DFT results

Crystal & Symmetry & Theory & Atomic volume [A^3/atom] \\
\hline
CuPt-ordered Ga$_2$PAs & R3m & GFN1-xTB (tight binding) & 23.2 \\